Calculated properties

| compound | symmetry | functional | enthalpy of formation [eV per atom] |
|---|---|---|---|
| Mg2Ir5AlSi2 | P4/mbm | r²SCAN | -0.7 |
| Co6Sn4B | P6_3/mmc | r²SCAN | 0.0 |
| Rb4KTl3Cl8 | R-3m | r²SCAN+rVV10 | -1.9 |
| MgAg4Zn3 | Pmm2 | r²SCAN | 0.0 |